Simulation summary

According to DFT (r2SCAN), Mg at the Σ13 (510)[001] STGB in bcc Mo (one solute per 0.76 nm² of GB, occupying the Mo site that is most compressed) (remark: this method missed its lab check) has a segregation energy from substitutional solution in bulk molybdenum (negative when the solute is bound) of 0.09 eV.